r2SCAN predicts that a silicon substitutional on germanium (Si_Ge) (site 3 of 5) in SnGe11 (space group P31m, No. 157) (1-in-66 replacement) has a ΔE_sub of 0.1 eV.

PBEsol predicts that Mo substituting for Ta in Hf2TaAu (space group P4/mmm) (1 in 8) has a ΔE_sub of -0.4 eV.

r2SCAN-L predicts that an iridium substitutional on rhodium (Ir_Rh) in TaRhCu4 (space group F-43m, No. 216) (1-in-4 replacement) (remark: doubtful: it includes the strain energy of another functional's geometry) has a ΔE_sub of -0.1 eV.

r2SCAN gives a tellurium substitutional on selenium (Te_Se) in Sc2CuSe (space group P2_1/m, No. 11) (1-in-8 replacement) a ΔE_sub of 1.5 eV.

r2SCAN+SOC predicts that a molybdenum substitutional on gold (Mo_Au) in A15 Ti3Au (1-in-8 replacement) has a ΔE_sub of 2.0 eV.

BLYP+D3 predicts that Bi substituting for Sb (site 1 of 3) in In5GaP3Sb3 (space group P3m1) (1 in 9) (remark: doubtful: it includes the strain energy of another functional's geometry) has a ΔE_sub of 0.4 eV.

PBEsol gives Mo substituting for Al in L12 TiAl3 (space group Pm-3m) (1 in 24) a ΔE_sub of -0.1 eV.

HSE06 predicts that Ge substituting for Ru in RuO2 (space group P42/mnm) (1 in 8) has a ΔE_sub of -1.5 eV.

PET-OMat-S (machine-learned potential) gives an indium substitutional on tantalum (In_Ta) in anti-CdI2-type Ta2C (1-in-18 replacement) a ΔE_sub of 3.2 eV.

vdW-DF-cx predicts that a gallium substitutional on germanium (Ga_Ge) in Y5Ge3 (space group P6_3/mcm, No. 193) (1-in-12 replacement) (remark: doubtful: it includes the strain energy of another functional's geometry) has a ΔE_sub of 0.9 eV.

PBEsol predicts that an iridium substitutional on tungsten (Ir_W) in wolframite-type MgWO4 (1-in-8 replacement) has a ΔE_sub of 7.2 eV.

r2SCAN gives a chlorine substitutional on sulfur (Cl_S) in In5Te2Se2S (space group R3m, No. 160) (1-in-4 replacement) (remark: doubtful) a ΔE_sub of -0.3 eV.

PBEsol gives S substituting for O in K2H6PbO6 (space group R-3) (1 in 24) (remark: doubtful: the cell isn't fully relaxed) a ΔE_sub of 2.3 eV.

r2SCAN predicts that a chlorine substitutional on nitrogen (Cl_N) (site 2 of 2) in orthorhombic MgSiN2 (1-in-16 replacement) has a ΔE_sub of 5.6 eV.

PBEsol gives a tellurium substitutional on selenium (Te_Se) (site 1 of 2) in a sheet of Pt3S2Se4 (1-in-12 replacement) a ΔE_sub of 0.2 eV.

PET-OMat-S (machine-learned potential) predicts that a boron substitutional on carbon (B_C) in CaMo2Ge2C (space group P4/mmm, No. 123) (1-in-4 replacement) has a ΔE_sub of -0.1 eV.

PBEsol predicts that a chromium substitutional on tantalum (Cr_Ta) (site 1 of 2) in 6R-TaSe2 (space group R3m, No. 160) (1-in-8 replacement) (remark: doubtful: it includes the strain energy of another functional's geometry) has a ΔE_sub of 0.9 eV.

r2SCAN+rVV10 gives a hafnium substitutional on niobium (Hf_Nb) in monoclinic wolframite ScNbO4 (1-in-4 replacement) (remark: doubtful: it includes the strain energy of another functional's geometry) a ΔE_sub of 0.7 eV.

r2SCAN gives Sb substituting for Sn in Sn2Si3C2Ge3 (space group C2) (1 in 6) a ΔE_sub of 0.6 eV.

r2SCAN+SOC predicts that a barium substitutional on magnesium (Ba_Mg) in geikielite (MgTiO3) (1-in-14 replacement) has a ΔE_sub of 2.1 eV.

HSE06 predicts that P substituting for O (site 1 of 4) in PbB4O7 (space group Pmn21) (1 in 28) has a ΔE_sub of 7.3 eV.

PBEsol predicts that a carbon substitutional on nitrogen (C_N) (site 2 of 3) in In6N3PAs2 (space group Cm, No. 8) (1-in-9 replacement) (remark: doubtful) has a ΔE_sub of 1.7 eV.

PBEsol+D3(BJ) predicts that a silver substitutional on indium (Ag_In) in InTe (space group Fm-3m, No. 225) (1-in-16 replacement) (remark: doubtful: it includes the strain energy of another functional's geometry) has a ΔE_sub of 0.3 eV.

PBEsol predicts that a vanadium substitutional on molybdenum (site 2 of 2) in Ca3MoO6 (space group R-3, No. 148) (1-in-4 replacement) has a ΔE_sub of 1.6 eV.

vdW-DF2 predicts that O substituting for N (site 3 of 4) in Hf3Ti3C2N4 (space group P4mm) (1 in 16) (remark: doubtful: it includes the strain energy of another functional's geometry) has a ΔE_sub of -2.2 eV.

PET-OMat-S (machine-learned potential) predicts that a sulfur substitutional on nitrogen (S_N) (next to 1 In, 2 Sc and 3 Y) in Y3Sc3In2N8 (space group P2/m, No. 10) (1-in-16 replacement) has a ΔE_sub of 0.6 eV.

PBEsol predicts that a molybdenum substitutional on bismuth (Mo_Bi) (next to 4 Se and 2 Te) in Bi3TeSe3 (space group P2_1/m, No. 11) (1-in-12 replacement) (remark: doubtful) has a ΔE_sub of 1.7 eV.

r2SCAN+rVV10 predicts that a gold substitutional on copper (Au_Cu) in Ba2CuO4 (space group I4/mmm, No. 139) (1-in-5 replacement) (remark: doubtful: it includes the strain energy of another functional's geometry) has a ΔE_sub of 0.5 eV.

r2SCAN+SOC gives a zinc substitutional on ruthenium (Zn_Ru) (site 2 of 2) in 9R-BaRuO3 (space group R-3m, No. 166) (1-in-6 replacement) (remark: doubtful: it includes the strain energy of another functional's geometry) a ΔE_sub of 0.0 eV.

SOGGA predicts that an yttrium substitutional on hafnium (Y_Hf) (site 2 of 2) in Hf2Pt3Ni3 (space group P6_3/mmc, No. 194) (1-in-12 replacement) has a ΔE_sub of 0.7 eV.

PET-OMat-S (machine-learned potential) gives an antimony substitutional on silicon (Sb_Si) in Nb2MnSi2 (space group P4/mbm, No. 127) (1-in-12 replacement) (remark: not the ground state; doubtful: the cell isn't fully relaxed) a ΔE_sub of 2.4 eV.

PBEsol gives a cesium substitutional on strontium (Cs_Sr) in SrAgP (space group P6_3/mmc, No. 194) (1-in-18 replacement) (remark: doubtful) a ΔE_sub of 2.1 eV.